First-principles data

H₂O (dihydrogen monoxide) (P4₂nm, no. 102) was studied in rev-vdW-DF2 (remark: doubtful), where its reciprocal of the direction-averaged inverse hole effective mass equals 2.351 m₀.